Cr-Zn compound CrZn4, (110) surface slab, approximately 13 Å thick, {210} in cubic notation, with cadmium replacing the outermost zinc by GGA-PBEsol => vacuum work function 3.7 eV
3R delafossite YCuO2, cobalt substitutional on copper, sublattice concentration 1/7 by PBEsol+SOC => theoretical energy gap between occupied and unoccupied states 0.726 eV
CdZn6O7 (C2), neutral H interstitial, 28-atom cell by GGA-PBEsol => theoretical largest eigenvalue gap in the neighborhood of the Fermi level 0.270 eV, theoretical energy gap between occupied and unoccupied states 0.000 eV
Au-Zn-Sn compound Au6Zn8Sn (R-3), neutral tin interstitial, 30-atom simulation cell, with respect to the elemental phases by HSE (remark: doubtful: it includes the strain energy of another functional's geometry) => E_f 0.5 eV
MnFeCo2 (P4/mmm), Ru substituting for Fe, 1 in 8 by r2SCAN+rVV10 => DOS within ~0.4 eV of EF 0.499 states/eV per atom, degree of spin polarisation around EF 27.45 %, net spin magnetic moment per cell 72.31 μ_B, maximum local spin moment 3.257 μ_B
Zr8Ga4CN3 (P-3m1), neutral carbon interstitial, 48-atom supercell by HSEsol => DOS within ~0.4 eV of EF 0.317 states/eV per atom
VW5Mo6 (Immm), (001) surface, 19.9 Å film by GGA-PBEsol => vacuum work function 4.7 eV
Ba-Ag-Zn compound BaAg4Zn (P-6m2) by r²SCAN => theoretical bandgap 0.0 eV
Pb4F7I (Cmcm) by r²SCAN => theoretical largest eigenvalue gap in the neighborhood of the Fermi level 3.440 eV, theoretical energy gap between occupied and unoccupied states 3.440 eV
In-Ga-Bi compound In6Ga2Bi (C2/m), (110) slab, film thickness 8.5 Å by r²SCAN => vacuum work function 3.8 eV
SiO2 (P6322), Cu substituting for Si, 1 in 12 by evGW@r2SCAN (remark: doubtful) => theoretical largest eigenvalue gap in the neighborhood of the Fermi level 4.202 eV [measured: undoped SiO2 (phase not stated): band gap = 9.0 eV (300 K)]
Ba-Mg-Au compound BaMg2Au2 (I4/mmm), silver substitutional on gold, sublattice concentration 1/10 by HSE => DOS within ~0.4 eV of EF 0.441 states/eV per atom
Mg2Sc2Co (I4/mmm) by LDA => net magnetic moment μ 0.1 μB/atom
Fe-Pt compound FePt3 (P4/mmm), vanadium substitutional on platinum (site 2 of 2), sublattice concentration 1/24 by r²SCAN (remark: doubtful) => DOS within ~0.4 eV of EF 0.657 states/eV per atom, degree of spin polarisation around EF 3.32 %, net spin magnetic moment per cell 1.641 μ_B, maximum local spin moment 3.520 μ_B
U-Fe-Ga compound UFeGa (P-62m) by LDA (remark: doubtful) => average volume per atom 15 Å³ per atom
lithium beryllium arsenide LiBeAs (P63mc), (11-20) slab, film thickness 3.8 Å by HISS => theoretical bandgap 2.0 eV